Calculated properties

Calculations on a defect pair of O in an interstitial position and a C atom occupying a Si lattice site (Oᵢ–C_Si) in beta-trisilicon tetranitride (charge -1, spin 1/2, about C1 symmetry, nucleus: N with 3 Si at 1.74 Å, 2.77 Å from the atom with the most spin) with PBEsol on HSE06 geometries (remark: this charge is never the stable one) yield an isotropic hyperfine parameter A_iso of ¹⁴N of 3.05 MHz, a ¹⁴N dipolar HFCC A_dip (A∥ = A_iso + 2A_dip) of 3.61 MHz, a ¹⁴N NQCC of -1.82 MHz and an integrated spin magnetization in the atom's Voronoi volume of 0.066 electrons.